DFT results

According to r2SCAN+rVV10, the reaction H2(g) + CH3* → H* + CH4(g) (exchange with a surface group; the molecule's H atom bonds to the surface group's C atom, and the rest of the molecule stays on the surface) at a surface In atom on otherwise bare InP(110) (co-adsorbed H on an adjacent P, slab supercell with 1.47 nm² surface area per side) has a qB(reacting In, TS) of 1.04 e and a qB(reacting C, TS) of -0.41 e. According to r2SCAN+rVV10, the etch step ClF3(g) → ClF2 (on 1 In and 1 O) + F (on 2 In) (ClF3 breaking its Cl-F bond) on bare bixbyite In2O3(111) (1.78 nm² cell) (remark: charges from the smooth valence density) has an AIM atomic charge of the reacting In at the TS geometry of 1.88 e, an AIM atomic charge of the reacting O at the TS geometry of -0.94 e, an AIM atomic charge of the reacting Cl at the TS geometry of 1.04 e and an AIM atomic charge of the reacting F at the TS geometry of -0.59 e.